First-principles data

When TlInCl$_2$ (Amm2) is calculated with r2SCAN+rVV10, the G-modulus is 8 GPa and the Young's modulus (Y) is 21 GPa.